First-principles data

[DFT-PBEsol] CrCo2 in C2/m, fixed CrRh2 cell (remark: doubtful): largest local spin magnetic moment μ_spin = 2.334 μ_B
[DFT (LDA)] InGaTe in P3m1, [0001] axis strained uniaxially by +2%: volume per atom = 26 Å^3/atom
[DFT-HSE06] Ti3Ir2NiGa2Al in Amm2: volume per atom = 15 Å^3/atom
[DFT-r2SCAN] SrCa4CdSe6 in C2/m, under biaxial strain of -3.6% in the (010) plane: ΔE vs. the undeformed cell = 23.76 meV per atom, mean in-plane stress (negative in compression) = -4.192 GPa
[DFT-r2SCAN] NaAlPoTe in Ima2: static εr = 20
[mBEEF] SrYIr4 in F-43m, fixed CaYIr4 cell: density of states within about 0.2 eV of the Fermi energy = 0.898 states/eV per atom
[PET-OMat-S (machine-learned potential)] BaTaP2 in R-3m: E_f = -0.8 eV/atom
[PET-MAD-S 1.6 (machine-learned potential)] ZnC4H4Se2S2 in C2: volume per atom = 18 Å^3/atom
[DFT-r2SCAN] TaSi2 (tantalum disilicide) in P4/nmm, fixed TaGe2 cell: resistivity ρ at 300 K = 45 micro-ohm cm; vs measured: unstrained TaSi2 (CrSi2 type, P6222): resistivity 38 μΩ cm
[DFT-r2SCAN] Cd3Pt4Al in I4/mmm: volume per atom = 16 Å^3/atom
[DFT-r2SCAN] PbSnSSe in R-3m, -2% biaxial strain in the (0001) plane: volume per atom = 26 Å^3/atom
[DFT-r2SCAN] FrK3Br4 in Cmmm: me* = 0.38 m₀